Calculations on As<sub>2</sub>SeS<sub>2</sub> (R-3m) with r2SCAN+rVV10 yield an atomic volume of 21.3 A^3/atom.

Calculations on CaNiAlSi2 (I-4m2) with r2SCAN meta-GGA yield an imaginary part of the interband dielectric function at 3 eV of 16 and an imaginary part of the interband dielectric function at 5 eV of 10.

Calculations on Ca<sub>2</sub>Ir<sub>2</sub>Si (C2/c) with r2SCAN meta-GGA yield a Bader volume averaged over Ca sites of 13.7 Å3, a Bader volume averaged over Ir sites of 29.3 Å3 and a Bader volume averaged over Si sites of 14.9 Å3.

Calculations on Sc<sub>4</sub>Co<sub>2</sub>RhGa (R-3m) with r2SCAN meta-GGA yield an occupation n_4s per Ga atom of 1.3, a Ga 4s-band center vs. E<sub>F</sub> (occupied states) of -6.57 eV, an occupation n_4p per Ga atom of 2.9 and a Ga 4p-band center vs. E<sub>F</sub> (occupied states) of -2.17 eV.

Calculations on CuS2O7 (P-1) with r2SCAN meta-GGA yield an effective mass of holes at 4° to the a-axis of 12 m_e.

Calculations on Ti<sub>3</sub>Mo<sub>2</sub> (I4/mmm) with r2SCAN meta-GGA (remark: elastically unstable) yield a density of 6.87 g/cm^3.

When Na4Zr2Si3O12 (R-3c) is measured, the refractive index is 1.692 (hexagonal, at 589 nm, along c). With r2SCAN shifted to the HSE06 gap, we obtain for Na<sub>4</sub>Zr<sub>2</sub>Si<sub>3</sub>O<sub>12</sub> (R-3c) a long-wavelength refractive index of 1.68, an ε<sub>inf</sub> of 2.82, a n(589 nm) of 1.70, an optical birefringence (λ → ∞) of 0.022, a birefringence at a wavelength of 589 nm of 0.024 and a V-number of 49.

Calculations on CaCu<sub>2</sub>ZnAl (Imm2) with r2SCAN meta-GGA yield a hyperbolic bandwidth of 0.00 eV and an average interband contribution to Im(ε) in the 800–2500 nm range of 34.

With r2SCAN meta-GGA, we obtain for Y3Rh2Ge7 (Cmmm) a mean Bader charge on yttrium atoms of 1.70 e, a mean Bader charge on rhodium atoms of -1.07 e and a mean Bader charge on germanium atoms of -0.43 e.

With r2SCAN+rVV10, we obtain for C8H22CeCl3O3 (#2) a K<sub>0</sub> of 12 GPa.

With r2SCAN meta-GGA, we obtain for La5CoGa2 (Pbam) a magnetic moment per atom of 0.00 μB per atom.

Calculations on C<sub>30</sub>H<sub>28</sub>B<sub>2</sub>N<sub>2</sub>O<sub>4</sub> (P-1) with r2SCAN+rVV10 yield an electric field gradient V<sub>zz</sub> at B of -1.57 ×10²¹ V/m², an asymmetry parameter of the electric field gradient at B of 0.51, an absolute value of the nuclear quadrupole coupling constant of boron of 1.54 MHz, a B NQR frequency ν<sub>NQR</sub> (highest line) of 0.804 MHz, an electric field gradient V<sub>zz</sub> at N of 3.07 ×10²¹ V/m² and an asymmetry parameter of the electric field gradient at N of 0.77.